Formula; Symmetry; Case; Method; Average volume per atom [Å3/atom]
Co5Al; P-62m, #189; -; PET-OMat-S (machine-learned potential); 11
SrAu2GeO4; I222, #23; -; SevenNet-l3i5 (machine-learned potential); 18
Ti2CuAl2; R3m; +2% uniaxial strain along [0001]; DFT-PBEsol; 16
V4CuNi3; Fmm2, #42; -1.5% biaxial strain in the (001) plane; DFT-r2SCAN; 12